DFT results

r2SCAN + harmonic transition-state theory predicts that diffusion of interstitial oxygen in trigonal NV₂ in No. 162 (highest-D direction, (001) in-plane) (remark: not checked against measurements; one saddle of the network is mostly a move of host atoms, with an assumed prefactor) has a log₁₀ D (D in m²/s) at 100 °C of -27.4, a log₁₀ D (D in m²/s) at 400 °C of -18.2, a log₁₀ D (D in m²/s) at 800 °C of -14.0, an Arrhenius activation energy E_a of diffusion at 400 °C of 1.51 eV and a common logarithm of the diffusion frequency factor D₀ in m²/s at 400 °C of -6.9.
r2SCAN+rVV10 + harmonic transition-state theory on rescaled r2SCAN geometries and vibrations gives diffusion of interstitial boron in hexagonal Si₂Ta in No. 180 (slowest direction, parallel to [001]) (remark: not checked against measurements; most of the impurity would be trapped at vacancies, so a measured diffusivity would be lower) a log₁₀ D (D in m²/s) at 100 °C of -35.6, a log₁₀ D (D in m²/s) at 400 °C of -22.3, a log₁₀ D (D in m²/s) at 800 °C of -16.2, an Arrhenius activation energy E_a of diffusion at 400 °C of 2.20 eV and a common logarithm of the diffusion frequency factor D₀ in m²/s at 400 °C of -5.8.
PBEsol + harmonic transition-state theory on rescaled r2SCAN geometries and vibrations predicts that diffusion of interstitial chlorine in hexagonal AlCV₂ in No. 194 (highest-D direction, (001) in-plane) (remark: not checked against measurements; one saddle of the network is mostly a move of host atoms, with an assumed prefactor; most of the impurity would be trapped at vacancies, so a measured diffusivity would be lower) has a log₁₀ D (D in m²/s) at 100 °C of -28.2, a log₁₀ D (D in m²/s) at 400 °C of -18.4, a log₁₀ D (D in m²/s) at 800 °C of -13.8, an Arrhenius activation energy E_a of diffusion at 400 °C of 1.64 eV and a common logarithm of the diffusion frequency factor D₀ in m²/s at 400 °C of -6.1.
r2SCAN + harmonic transition-state theory gives diffusion of interstitial oxygen in cubic CTi in No. 225 (host C pushed off its site and replaced by O in the relaxed initial state) (remark: not checked against measurements; a lower path may have been missed; most of the impurity would be trapped at vacancies, so a measured diffusivity would be lower) a log₁₀ D (D in m²/s) at 100 °C of -65.8, a log₁₀ D (D in m²/s) at 400 °C of -39.9, a log₁₀ D (D in m²/s) at 800 °C of -27.9, an Arrhenius activation energy E_a of diffusion at 400 °C of 4.30 eV and a common logarithm of the diffusion frequency factor D₀ in m²/s at 400 °C of -7.8.
r2SCAN+rVV10 + harmonic transition-state theory on rescaled r2SCAN geometries and vibrations gives H migration by the interstitial mechanism in TiTaN2 in I41/amd (no tunneling, in the slowest direction, along [001]) (remark: not checked against measurements; the real crystal is probably full of vacancies, unlike this ideal one; most of the impurity would be trapped at vacancies, so a measured diffusivity would be lower) a log₁₀ D (D in m²/s) at 100 °C of -19.6, a log₁₀ D (D in m²/s) at 400 °C of -13.5, a log₁₀ D (D in m²/s) at 800 °C of -10.6, an Arrhenius activation energy E_a of diffusion at 400 °C of 1.03 eV and a common logarithm of the diffusion frequency factor D₀ in m²/s at 400 °C of -5.8.
r2SCAN + harmonic transition-state theory gives Cl migration by the interstitial mechanism in Ti2AlC in P63/mmc (in the fastest direction, within the (001) plane) (remark: not checked against measurements; one saddle of the network is mostly a move of host atoms, with an assumed prefactor; a lower path may have been missed; most of the impurity would be trapped at vacancies, so a measured diffusivity would be lower) a log₁₀ D (D in m²/s) at 100 °C of -21.1, a log₁₀ D (D in m²/s) at 400 °C of -14.2, a log₁₀ D (D in m²/s) at 800 °C of -11.0, an Arrhenius activation energy E_a of diffusion at 400 °C of 1.16 eV and a common logarithm of the diffusion frequency factor D₀ in m²/s at 400 °C of -5.5.
r2SCAN+rVV10 + harmonic transition-state theory on rescaled r2SCAN geometries and vibrations predicts that diffusion of interstitial hydrogen in hexagonal NTa in No. 189 (slowest diffusion direction, in the (001) plane, tunneling neglected) (remark: not checked against measurements) has a log₁₀ D (D in m²/s) at 100 °C of -48.4, a log₁₀ D (D in m²/s) at 400 °C of -29.2, a log₁₀ D (D in m²/s) at 800 °C of -20.3 and a common logarithm of the diffusion frequency factor D₀ in m²/s at 400 °C of -5.3.
r2SCAN + harmonic transition-state theory predicts that diffusion of interstitial sulfur in tetragonal MoSi₂ in No. 139 (highest-D direction, (001) in-plane) (remark: not checked against measurements; most of the impurity would be trapped at vacancies, so a measured diffusivity would be lower) has a log₁₀ D (D in m²/s) at 100 °C of -21.3, a log₁₀ D (D in m²/s) at 400 °C of -14.9, a log₁₀ D (D in m²/s) at 800 °C of -11.9, an Arrhenius activation energy E_a of diffusion at 400 °C of 1.06 eV and a common logarithm of the diffusion frequency factor D₀ in m²/s at 400 °C of -6.9.
r2SCAN + harmonic transition-state theory predicts that diffusion of interstitial boron in tetragonal Al₃Nb in No. 139 (along the fastest diffusion direction, nearly isotropic) (remark: not checked against measurements) has a log₁₀ D (D in m²/s) at 100 °C of -36.9, a log₁₀ D (D in m²/s) at 400 °C of -23.0, a log₁₀ D (D in m²/s) at 800 °C of -16.2, an Arrhenius activation energy E_a of diffusion at 400 °C of 2.41 eV and a common logarithm of the diffusion frequency factor D₀ in m²/s at 400 °C of -4.9.
r2SCAN + harmonic transition-state theory predicts that C migration by the interstitial mechanism in RuO2 in P42/mnm (in the fastest direction, along [001]) (remark: not checked against measurements; run without spin, though r2SCAN would give the crystal moments; one hop wasn't confirmed by a DFT saddle, so a barrier may be higher; most of the impurity would be trapped at vacancies, so a measured diffusivity would be lower) has a log₁₀ D (D in m²/s) at 100 °C of -20.6, a log₁₀ D (D in m²/s) at 400 °C of -14.5, a log₁₀ D (D in m²/s) at 800 °C of -11.7, an Arrhenius activation energy E_a of diffusion at 400 °C of 1.01 eV and a common logarithm of the diffusion frequency factor D₀ in m²/s at 400 °C of -6.9.